First-principles data

[HSE06] Ga-vacancy defect near the interface of a pseudomorphically strained Al0.25Ga0.75N epilayer on GaN(0001), d = 4.2 Å from interface 1 into Al0.25Ga0.75N, the Ga face (0001) of GaN against Al0.25Ga0.75N, 4-fold N coordination (remark: one site in one model; this method missed its lab check): E_T,vert(-2→-3) − E_V(GaN) = 2.90 eV, energy gained by relaxing the defect in charge state -3 from the geometry of charge state -2 = 0.72 eV, E_T,vert(-3→-2) − E_V(GaN) = 1.61 eV, energy gained by relaxing the defect in charge state -2 from the geometry of charge state -3 = 0.57 eV, total mass-weighted displacement, -2/-3 = 1.6 amu^½ Å